Simulation summary

DD-PBE0 on HSE06 geometries gives the complex formed by an yttrium atom occupying a hafnium lattice site and a silicon atom occupying a hafnium lattice site in o-hafnium dioxide [Pca21, orthorhombic] (charge 0, spin 1/2, about C1 symmetry, nucleus: Y with 8 O at 2.21 to 2.81 Å, part of the defect, 4.44 Å from the atom with the most spin) (remark: a lower, rearranged state exists; the electron may be partly the host's own) a net spin on the atom (in its Voronoi cell) of 0.000 electrons.